First-principles data

Crystal	System	Method	Result
periclase (MgO)	Pb replacing Mg, charge 0, atom: Pb with 6 O at 2.33 to 2.34 Å, part of the defect	DFT (r2SCAN)	ground-state Bader charge of Pb 1.19 e
one Pb atom on free-standing monolayer 1T-TiS2 with two S vacancies, one in each face and as close as they can be	where it lands	r2SCAN+rVV10	Bader partial charge of lead 0.51 e; atomic moment of lead by Hirshfeld analysis 0.03 μB; net magnetic moment (spin) 4 μB; nearest-neighbor Pb–S distance 2.78 Å; nearest-neighbor Pb–Ti distance 3.06 Å
Pb single atom on free-standing 1L 1H-MoS2 with three S column vacancies about one ring	where it lands	r2SCAN+rVV10	Bader partial charge of lead 0.37 e; atomic moment of lead by Hirshfeld analysis 0.00 μB; net magnetic moment (spin) 0.0 μB; nearest-neighbor Pb–Mo distance 2.91 Å